DFT results

Calculations on B_{As} in B3 AlAs (defect charge -2, concentration 1e20 cm⁻³, carrier-phonon scattering not included) with r²SCAN + T-matrix and Boltzmann transport (remark: this method missed its lab check on dopants that give free carriers) yield a mean phonon-defect scattering rate at 0.5 THz (mass perturbation only) of 0.011 ns⁻¹, a mean phonon-defect scattering rate at 1 THz (mass perturbation only) of 0.18 ns⁻¹, a mean phonon-defect scattering rate at 1.5 THz (mass perturbation only) of 0.92 ns⁻¹, a mean phonon-defect scattering rate at 2 THz (mass perturbation only) of 3.1 ns⁻¹, a mean phonon-defect scattering rate at 3 THz (mass perturbation only) of 20 ns⁻¹ and a mean phonon-defect scattering rate at 4 THz (mass perturbation only) of 63 ns⁻¹.
Calculations on Cd_{C} in cubic C (No. 227) (q = +1, S = 3/2, without phonon–carrier scattering, n_def = 1×10²⁰ cm⁻³) with r²SCAN + T-matrix and Boltzmann transport (remark: this method missed its lab check on dopants that give free carriers; leaves out scattering by the defect's spin or reorientation) yield a mean phonon-defect scattering rate at 4 THz (mass perturbation only) of 5.3 ns⁻¹, a mean phonon-defect scattering rate at 6 THz (mass perturbation only) of 84 ns⁻¹, a mean phonon-defect scattering rate at 8 THz (mass perturbation only) of 930 ns⁻¹, a mean phonon-defect scattering rate at 12 THz (mass perturbation only) of 110 ns⁻¹, a mean phonon-defect scattering rate at 16 THz (mass perturbation only) of 61 ns⁻¹ and a mean phonon-defect scattering rate at 24 THz (mass perturbation only) of 76 ns⁻¹.
With r²SCAN + T-matrix and Boltzmann transport, we obtain for Y_{Si} in 3C-SiC (No. 216) (defect charge -1, concentration 1e20 cm⁻³, carrier-phonon scattering not included) (remark: this method missed its lab check on dopants that give free carriers) a mean phonon-defect scattering rate at 2 THz (mass perturbation only) of 0.37 ns⁻¹, a mean phonon-defect scattering rate at 3 THz (mass perturbation only) of 2.5 ns⁻¹, a mean phonon-defect scattering rate at 4 THz (mass perturbation only) of 14 ns⁻¹, a mean phonon-defect scattering rate at 6 THz (mass perturbation only) of 270 ns⁻¹, a mean phonon-defect scattering rate at 8 THz (mass perturbation only) of 100 ns⁻¹ and a mean phonon-defect scattering rate at 12 THz (mass perturbation only) of 54 ns⁻¹.
Calculations on Sb on P's site in zinc-blende BP (F-43m) (neutral, 1e20 defects/cm³) with HSE06 (partly with r²SCAN force constants) + T-matrix and Boltzmann transport (remark: the same calculation in r2SCAN missed its lab check) yield a mean phonon-defect scattering rate at 1.5 THz (mass perturbation only) of 0.34 ns⁻¹, a mean phonon-defect scattering rate at 2 THz (mass perturbation only) of 1.3 ns⁻¹, a mean phonon-defect scattering rate at 3 THz (mass perturbation only) of 11 ns⁻¹, a mean phonon-defect scattering rate at 4 THz (mass perturbation only) of 100 ns⁻¹, a mean phonon-defect scattering rate at 6 THz (mass perturbation only) of 170 ns⁻¹ and a mean phonon-defect scattering rate at 8 THz (mass perturbation only) of 80 ns⁻¹.
Calculations on P_{B} in cubic BAs (N_defect = 1E+20 cm-3, zero defect charge) with PBEsol (partly with r²SCAN force constants) + T-matrix and Boltzmann transport (remark: the same calculation in r2SCAN missed its lab check; rough, as its electronic state depends on the k-points; the force constants are rough) yield a mean phonon-defect scattering rate at 1.5 THz (mass perturbation only) of 0.019 ns⁻¹, a mean phonon-defect scattering rate at 2 THz (mass perturbation only) of 0.064 ns⁻¹, a mean phonon-defect scattering rate at 3 THz (mass perturbation only) of 0.44 ns⁻¹, a mean phonon-defect scattering rate at 4 THz (mass perturbation only) of 2.7 ns⁻¹, a mean phonon-defect scattering rate at 6 THz (mass perturbation only) of 3.4 ns⁻¹ and a mean phonon-defect scattering rate at 8 THz (mass perturbation only) of 0.86 ns⁻¹.
With r²SCAN + T-matrix and Boltzmann transport, we obtain for a vanadium atom occupying an indium lattice site in rhombohedral GaInZnO4 (No. 160) (ordered model, q = +2, n_def = 1×10²⁰ cm⁻³, without phonon-carrier scattering) (remark: this method missed its lab check on dopants that give free carriers; the change in the bonds probably reaches beyond the atoms calculated; the real, disordered material conducts heat much less well) a mean phonon-defect scattering rate at 0.5 THz (mass perturbation only) of 0.0047 ns⁻¹, a mean phonon-defect scattering rate at 1 THz (mass perturbation only) of 0.069 ns⁻¹, a mean phonon-defect scattering rate at 1.5 THz (mass perturbation only) of 0.36 ns⁻¹, a mean phonon-defect scattering rate at 2 THz (mass perturbation only) of 0.86 ns⁻¹, a mean phonon-defect scattering rate at 3 THz (mass perturbation only) of 11 ns⁻¹ and a mean phonon-defect scattering rate at 4 THz (mass perturbation only) of 16 ns⁻¹.
Calculations on Au on Al's site in wurtzite AlN (P63mc) (charge +1, 3 unpaired electrons, no free-carrier scattering, 1e20 defects/cm³) with r²SCAN + T-matrix and Boltzmann transport (remark: this method missed its lab check on dopants that give free carriers; leaves out scattering by the defect's spin or reorientation) yield a mean phonon-defect scattering rate at 2 THz (mass perturbation only) of 8.9 ns⁻¹, a mean phonon-defect scattering rate at 3 THz (mass perturbation only) of 180 ns⁻¹, a mean phonon-defect scattering rate at 4 THz (mass perturbation only) of 510 ns⁻¹, a mean phonon-defect scattering rate at 6 THz (mass perturbation only) of 84 ns⁻¹, a mean phonon-defect scattering rate at 8 THz (mass perturbation only) of 56 ns⁻¹ and a mean phonon-defect scattering rate at 12 THz (mass perturbation only) of 76 ns⁻¹.
Calculations on Si_{Zn} in wurtzite ZnO (defect charge +2, concentration 1e20 cm⁻³, carrier-phonon scattering not included) with r²SCAN + T-matrix and Boltzmann transport (remark: this method missed its lab check on dopants that give free carriers; the longest shear waves are probably too slow) yield a mean phonon-defect scattering rate at 0.5 THz (mass perturbation only) of 0.0039 ns⁻¹ and a mean phonon-defect scattering rate at 1 THz (mass perturbation only) of 0.056 ns⁻¹.